First-principles data

amorphous SiO2 surface with OSiMe3 and OH densities of 2.1 and 2.1 nm⁻², respectively, surface C atom (bonded to 3 H, and to O of the adsorbate; 1.0 Å below the adsorbate-free surface's top heavy atom) beside reacted O2 (turned into CH3O2 (with CH3 from the slab, on Si)), adsorption density 0.69 nm⁻²
functional: PBEsol ΔSCF on r2SCAN+rVV10 geometries
remark: its lab check passed, but had no case like this; one small patch, and a learned potential made the glass; the surface is metastable, as it has a lower form; other products may be lower
BE(C 1s) relative to E_vac of the surface prior to adsorption (single-line experimental calibration): 291.19 eV

clean (-111)-oriented monoclinic HfO2 surface, C atom (bonded to 2 F and C, and to Hf of the surface) of intact adsorbed hexafluorobutadiene, adsorption density 0.76 nm⁻²
functional: HSE06 ΔSCF on r2SCAN+rVV10 geometries
remark: its lab check passed, but had no case like this; at best metastable, as a reacted form is lower
BE(C 1s) relative to E_vac of the surface prior to adsorption (single-line experimental calibration): 293.43 eV